Compound  Space group  Method  Long-wave refractive index by DMFT
monoclinic VMg₃O₄  P2/c, no. 13  r2SCAN+DMFT at 600 K with no U on the anions, paramagnetic, at long wavelengths  1.82